Relaxed structures from a DFT study of OOH adsorbed on Ru(0001) precovered with 5.9 Cl per nm²

They can include metastable forms and reference structures, such as a clean host or a free molecule. Learned potentials proposed many of the starting structures, and made any amorphous part.

A slab (Cl6HO2Ru64), relaxed in rev-vdW-DF2 with the first 32 atoms held:
73
Lattice="10.8425 0 0 -5.4212 9.3898 0 0 0 22.5" pbc="T T F"
Ru 0 1.565 6
Ru 2.711 1.565 6
Ru 5.421 1.565 6
Ru 8.132 1.565 6
Ru -1.355 3.912 6
Ru 1.355 3.912 6
Ru 4.066 3.912 6
Ru 6.777 3.912 6
Ru -2.711 6.26 6
Ru 0 6.26 6
Ru 2.711 6.26 6
Ru 5.421 6.26 6
Ru -4.066 8.607 6
Ru -1.355 8.607 6
Ru 1.355 8.607 6
Ru 4.066 8.607 6
Ru 1.355 0.783 8.138
Ru 4.066 0.783 8.138
Ru 6.777 0.783 8.138
Ru 9.487 0.783 8.138
Ru 0 3.13 8.138
Ru 2.711 3.13 8.138
Ru 5.421 3.13 8.138
Ru 8.132 3.13 8.138
Ru -1.355 5.477 8.138
Ru 1.355 5.477 8.138
Ru 4.066 5.477 8.138
Ru 6.777 5.477 8.138
Ru -2.711 7.825 8.138
Ru 0 7.825 8.138
Ru 2.711 7.825 8.138
Ru 5.421 7.825 8.138
Ru -1.353 8.604 10.245
Ru -0.001 1.564 10.296
Ru 2.703 1.573 10.278
Ru 5.441 1.561 10.277
Ru 8.136 1.563 10.314
Ru -1.354 3.894 10.287
Ru 1.354 3.901 10.261
Ru 4.064 3.917 10.254
Ru 6.781 3.908 10.259
Ru -2.716 6.255 10.271
Ru 0.008 6.263 10.267
Ru 2.724 6.262 10.266
Ru 5.411 6.259 10.271
Ru -4.06 8.601 10.265
Ru 1.372 8.618 10.283
Ru 4.062 8.601 10.254
Ru 4.055 0.749 12.307
Ru 1.374 0.751 12.332
Ru 2.706 3.132 12.315
Ru 5.404 3.142 12.305
Ru 4.054 5.45 12.328
Ru -1.33 5.517 12.314
Ru 1.345 5.463 12.284
Ru 6.792 5.47 12.304
Ru -2.681 7.831 12.312
Ru 2.722 7.813 12.341
Ru 5.436 7.85 12.299
Ru -0.023 7.852 12.308
Ru 9.513 0.688 12.422
Ru 6.756 0.779 12.387
Ru 0.067 3.185 12.44
Ru 8.036 3.217 12.448
O 9.447 2.319 13.514
O 6.767 0.951 14.305
Cl 4.013 3.837 14.26
Cl 0.178 4.821 14.309
Cl -1.392 8.577 14.267
Cl -5.216 9.235 14.297
Cl 7.493 4.637 14.423
H 7.155 0.149 14.73
Cl 2.646 7.502 14.661

A slab (Cl6HO2Ru64), relaxed in rev-vdW-DF2 with the first 32 atoms held:
73
Lattice="10.8425 0 0 -5.4212 9.3898 0 0 0 22.5" pbc="T T F"
Ru 0 1.565 6
Ru 2.711 1.565 6
Ru 5.421 1.565 6
Ru 8.132 1.565 6
Ru -1.355 3.912 6
Ru 1.355 3.912 6
Ru 4.066 3.912 6
Ru 6.777 3.912 6
Ru -2.711 6.26 6
Ru 0 6.26 6
Ru 2.711 6.26 6
Ru 5.421 6.26 6
Ru -4.066 8.607 6
Ru -1.355 8.607 6
Ru 1.355 8.607 6
Ru 4.066 8.607 6
Ru 1.355 0.783 8.138
Ru 4.066 0.783 8.138
Ru 6.777 0.783 8.138
Ru 9.487 0.783 8.138
Ru 0 3.13 8.138
Ru 2.711 3.13 8.138
Ru 5.421 3.13 8.138
Ru 8.132 3.13 8.138
Ru -1.355 5.477 8.138
Ru 1.355 5.477 8.138
Ru 4.066 5.477 8.138
Ru 6.777 5.477 8.138
Ru -2.711 7.825 8.138
Ru 0 7.825 8.138
Ru 2.711 7.825 8.138
Ru 5.421 7.825 8.138
Ru -0.004 1.563 10.264
Ru 2.712 1.57 10.281
Ru 5.422 1.555 10.28
Ru 8.143 1.554 10.275
Ru -1.341 3.908 10.287
Ru 1.356 3.893 10.276
Ru 4.064 3.909 10.253
Ru 6.777 3.922 10.264
Ru 5.429 6.248 10.261
Ru -2.708 6.263 10.264
Ru -0.006 6.251 10.27
Ru 2.705 6.261 10.267
Ru -4.054 8.609 10.28
Ru -1.358 8.615 10.268
Ru 1.355 8.602 10.275
Ru 4.062 8.608 10.275
Ru 6.814 0.811 12.333
Ru 8.104 3.103 12.32
Ru 5.405 3.152 12.298
Ru -1.358 5.456 12.34
Ru 1.316 5.483 12.326
Ru 4.079 5.46 12.293
Ru -2.715 7.834 12.335
Ru 0.012 7.812 12.31
Ru 2.727 7.831 12.346
Ru 5.415 7.801 12.311
Ru 1.437 0.742 12.358
Ru 9.436 0.737 12.405
Ru 4.059 0.77 12.352
Ru 2.709 3.155 12.358
Ru -0.004 3.255 12.372
Ru 6.767 5.485 12.351
O 0.057 1.625 13.457
O 2.445 3.245 14.268
Cl 5.243 4.672 14.273
Cl -2.504 6.352 14.29
Cl 1.133 6.905 14.3
Cl 7.51 1.964 14.381
Cl 4.287 8.357 14.351
Cl 3.993 0.543 14.674
H 2.867 2.474 14.718

A slab (Cl6HO2Ru64), relaxed in rev-vdW-DF2 with the first 32 atoms held:
73
Lattice="10.8425 0 0 -5.4212 9.3898 0 0 0 22.5" pbc="T T F"
Ru 0 1.565 6
Ru 2.711 1.565 6
Ru 5.421 1.565 6
Ru 8.132 1.565 6
Ru -1.355 3.912 6
Ru 1.355 3.912 6
Ru 4.066 3.912 6
Ru 6.777 3.912 6
Ru -2.711 6.26 6
Ru 0 6.26 6
Ru 2.711 6.26 6
Ru 5.421 6.26 6
Ru -4.066 8.607 6
Ru -1.355 8.607 6
Ru 1.355 8.607 6
Ru 4.066 8.607 6
Ru 1.355 0.783 8.138
Ru 4.066 0.783 8.138
Ru 6.777 0.783 8.138
Ru 9.487 0.783 8.138
Ru 0 3.13 8.138
Ru 2.711 3.13 8.138
Ru 5.421 3.13 8.138
Ru 8.132 3.13 8.138
Ru -1.355 5.477 8.138
Ru 1.355 5.477 8.138
Ru 4.066 5.477 8.138
Ru 6.777 5.477 8.138
Ru -2.711 7.825 8.138
Ru 0 7.825 8.138
Ru 2.711 7.825 8.138
Ru 5.421 7.825 8.138
Ru -0.005 1.562 10.269
Ru 2.708 1.561 10.271
Ru 5.441 1.562 10.275
Ru 8.126 1.575 10.268
Ru -1.37 3.903 10.263
Ru 1.361 3.902 10.266
Ru 4.067 3.912 10.256
Ru 6.806 3.885 10.28
Ru -2.718 6.252 10.271
Ru 0.007 6.272 10.259
Ru 2.719 6.267 10.266
Ru 5.413 6.257 10.262
Ru -4.061 8.604 10.274
Ru -1.358 8.602 10.262
Ru 1.362 8.611 10.28
Ru 4.059 8.61 10.276
Ru 1.326 0.798 12.33
Ru 4.055 0.757 12.308
Ru 9.518 0.795 12.327
Ru 0.005 3.148 12.317
Ru 2.735 3.128 12.311
Ru 5.384 3.141 12.316
Ru 4.046 5.441 12.314
Ru -1.321 5.486 12.307
Ru 1.338 5.475 12.295
Ru 6.758 5.505 12.305
Ru -2.703 7.83 12.341
Ru -0.024 7.844 12.316
Ru 2.716 7.796 12.34
Ru 5.434 7.792 12.305
Ru 6.787 0.782 12.391
Ru 8.123 3.144 12.541
O 8.065 3.274 14.249
O 6.753 0.841 14.309
Cl 4.025 3.83 14.28
Cl 0.016 4.794 14.257
Cl 6.48 6.826 14.322
Cl -1.286 8.672 14.28
Cl 0.029 0.979 14.367
Cl 2.752 7.464 14.649
H 7.199 0.061 14.716

A slab (Cl6HO2Ru64), relaxed in rev-vdW-DF2 with the first 32 atoms held:
73
Lattice="10.8425 0 0 -5.4212 9.3898 0 0 0 22.5" pbc="T T F"
Ru 0 1.565 6
Ru 2.711 1.565 6
Ru 5.421 1.565 6
Ru 8.132 1.565 6
Ru -1.355 3.912 6
Ru 1.355 3.912 6
Ru 4.066 3.912 6
Ru 6.777 3.912 6
Ru -2.711 6.26 6
Ru 0 6.26 6
Ru 2.711 6.26 6
Ru 5.421 6.26 6
Ru -4.066 8.607 6
Ru -1.355 8.607 6
Ru 1.355 8.607 6
Ru 4.066 8.607 6
Ru 1.355 0.783 8.138
Ru 4.066 0.783 8.138
Ru 6.777 0.783 8.138
Ru 9.487 0.783 8.138
Ru 0 3.13 8.138
Ru 2.711 3.13 8.138
Ru 5.421 3.13 8.138
Ru 8.132 3.13 8.138
Ru -1.355 5.477 8.138
Ru 1.355 5.477 8.138
Ru 4.066 5.477 8.138
Ru 6.777 5.477 8.138
Ru -2.711 7.825 8.138
Ru 0 7.825 8.138
Ru 2.711 7.825 8.138
Ru 5.421 7.825 8.138
Ru -1.355 8.603 10.25
Ru -0.003 1.554 10.289
Ru 2.709 1.565 10.26
Ru 5.436 1.567 10.269
Ru 8.131 1.56 10.269
Ru -1.359 3.914 10.29
Ru 1.363 3.913 10.262
Ru 4.071 3.918 10.266
Ru 6.78 3.907 10.255
Ru -2.711 6.255 10.281
Ru 0.007 6.252 10.267
Ru 2.719 6.261 10.277
Ru 5.414 6.259 10.266
Ru -4.07 8.595 10.28
Ru 1.367 8.609 10.275
Ru 4.061 8.603 10.261
Ru 1.388 0.785 12.324
Ru 4.07 0.762 12.299
Ru 2.706 3.098 12.312
Ru 5.416 3.155 12.318
Ru 4.059 5.437 12.338
Ru -1.313 5.506 12.342
Ru 1.323 5.481 12.323
Ru 6.794 5.479 12.314
Ru -2.692 7.833 12.348
Ru -0.017 7.847 12.308
Ru 2.74 7.823 12.341
Ru 5.426 7.832 12.325
Ru 6.771 0.796 12.361
Ru 9.486 0.813 12.368
Ru -0.025 3.099 12.42
Ru 8.159 3.124 12.369
O 9.405 2.312 13.709
O 6.799 1.036 14.271
Cl 1.628 2.087 14.334
Cl 6.673 6.984 14.275
Cl -1.159 8.752 14.294
Cl 4.607 4.169 14.365
Cl -0.002 5.261 14.369
H 7.377 0.369 14.711
Cl 2.992 7.731 14.655

A slab (Cl6HO2Ru64), relaxed in rev-vdW-DF2 with the first 32 atoms held:
73
Lattice="10.8425 0 0 -5.4212 9.3898 0 0 0 22.5" pbc="T T F"
Ru 0 1.565 6
Ru 2.711 1.565 6
Ru 5.421 1.565 6
Ru 8.132 1.565 6
Ru -1.355 3.912 6
Ru 1.355 3.912 6
Ru 4.066 3.912 6
Ru 6.777 3.912 6
Ru -2.711 6.26 6
Ru 0 6.26 6
Ru 2.711 6.26 6
Ru 5.421 6.26 6
Ru -4.066 8.607 6
Ru -1.355 8.607 6
Ru 1.355 8.607 6
Ru 4.066 8.607 6
Ru 1.355 0.783 8.138
Ru 4.066 0.783 8.138
Ru 6.777 0.783 8.138
Ru 9.487 0.783 8.138
Ru 0 3.13 8.138
Ru 2.711 3.13 8.138
Ru 5.421 3.13 8.138
Ru 8.132 3.13 8.138
Ru -1.355 5.477 8.138
Ru 1.355 5.477 8.138
Ru 4.066 5.477 8.138
Ru 6.777 5.477 8.138
Ru -2.711 7.825 8.138
Ru 0 7.825 8.138
Ru 2.711 7.825 8.138
Ru 5.421 7.825 8.138
Ru 0.004 1.564 10.271
Ru 2.72 1.555 10.283
Ru 5.423 1.555 10.275
Ru 8.119 1.569 10.293
Ru -1.356 3.914 10.26
Ru 1.361 3.902 10.262
Ru 4.071 3.91 10.262
Ru 6.778 3.909 10.27
Ru -2.703 6.257 10.269
Ru -0.005 6.268 10.273
Ru 2.725 6.264 10.261
Ru 5.425 6.256 10.276
Ru -4.055 8.614 10.264
Ru -1.344 8.609 10.287
Ru 1.359 8.601 10.261
Ru 4.065 8.605 10.28
Ru 1.316 0.801 12.334
Ru 9.533 0.775 12.324
Ru -0.02 3.146 12.306
Ru 2.721 3.142 12.314
Ru 5.444 3.128 12.321
Ru -1.347 5.466 12.319
Ru 1.387 5.469 12.293
Ru 4.049 5.454 12.323
Ru 6.774 5.508 12.321
Ru -2.714 7.797 12.319
Ru 0.021 7.828 12.332
Ru 2.704 7.832 12.318
Ru 5.431 7.807 12.316
Ru 4.028 0.781 12.36
Ru 6.765 0.764 12.397
Ru 8.152 3.167 12.38
O 6.692 2.39 13.804
Cl -1.189 4.069 14.304
Cl 2.72 4.723 14.266
Cl -3.979 6.931 14.277
Cl 1.401 8.414 14.293
Cl -0.055 0.654 14.381
Cl 3.796 0.956 14.685
O 6.593 2.39 15.31
H 5.704 1.953 15.387

A slab (Cl6HO2Ru64), relaxed in rev-vdW-DF2 with the first 32 atoms held:
73
Lattice="10.8425 0 0 -5.4212 9.3898 0 0 0 22.5" pbc="T T F"
Ru 0 1.565 6
Ru 2.711 1.565 6
Ru 5.421 1.565 6
Ru 8.132 1.565 6
Ru -1.355 3.912 6
Ru 1.355 3.912 6
Ru 4.066 3.912 6
Ru 6.777 3.912 6
Ru -2.711 6.26 6
Ru 0 6.26 6
Ru 2.711 6.26 6
Ru 5.421 6.26 6
Ru -4.066 8.607 6
Ru -1.355 8.607 6
Ru 1.355 8.607 6
Ru 4.066 8.607 6
Ru 1.355 0.783 8.138
Ru 4.066 0.783 8.138
Ru 6.777 0.783 8.138
Ru 9.487 0.783 8.138
Ru 0 3.13 8.138
Ru 2.711 3.13 8.138
Ru 5.421 3.13 8.138
Ru 8.132 3.13 8.138
Ru -1.355 5.477 8.138
Ru 1.355 5.477 8.138
Ru 4.066 5.477 8.138
Ru 6.777 5.477 8.138
Ru -2.711 7.825 8.138
Ru 0 7.825 8.138
Ru 2.711 7.825 8.138
Ru 5.421 7.825 8.138
Ru 4.073 3.911 10.246
Ru -0.006 1.558 10.271
Ru 2.707 1.573 10.262
Ru 5.449 1.578 10.295
Ru 8.133 1.563 10.3
Ru -1.354 3.908 10.268
Ru 1.364 3.913 10.264
Ru 6.782 3.908 10.295
Ru -2.711 6.244 10.278
Ru 5.429 6.248 10.262
Ru 0.004 6.255 10.274
Ru 2.714 6.263 10.258
Ru -4.064 8.605 10.257
Ru -1.347 8.59 10.264
Ru 1.354 8.609 10.258
Ru 4.07 8.613 10.264
Ru 4.016 0.749 12.287
Ru 1.367 0.764 12.311
Ru 2.758 3.143 12.305
Ru 0.043 3.163 12.31
Ru -1.39 5.48 12.346
Ru 1.348 5.456 12.31
Ru 4.089 5.486 12.303
Ru 6.803 5.506 12.341
Ru -2.721 7.846 12.307
Ru 0.023 7.832 12.315
Ru 2.73 7.841 12.307
Ru 5.402 7.82 12.307
Ru 9.526 0.795 12.353
Ru 5.343 3.174 12.442
Ru 6.753 0.687 12.454
Ru 8.232 3.076 12.477
O 6.744 2.36 13.586
O 9.289 1.978 14.048
Cl 4.122 7.074 14.261
Cl -2.812 9.358 14.261
Cl 3.886 3.273 14.428
Cl 0.511 4.537 14.36
Cl -2.87 5.377 14.411
Cl 0.699 8.741 14.437
H 8.563 1.696 14.646
